First-principles data

When an O atom (bonded to 3 In and 1 Ga at 1.87 to 2.34 Å) in a-InGaZnO$_4$ at a low density of 5.24 g/cm³ (quenched, defect-free, sample ID 6) is calculated with DFT-r2SCAN (remark: such values missed their lab check; a learned potential made the glass), the quadrupole coupling C_Q of ¹⁷O is 1.73 MHz and the field-gradient asymmetry η is 0.85.